First-principles data

Crystal	System	Functional	Remark	Indium-115 quadrupolar coupling C_Q [MHz]
a-InGaZnO₄	In atom (bonded to 5 O; 3.24 Å from the defect) at interstitial H (charge -1; as H on metal; nearest metals Ga at 1.8 Å, In at 2.0 Å, Zn at 2.3 Å, Ga at 2.9 Å and In at 3.2 Å)	LAK on r2SCAN geometries	such values missed their lab check, which had only other elements; a learned potential made the glass; usually not the lowest form at this charge; includes a lasting rearrangement of the glass	198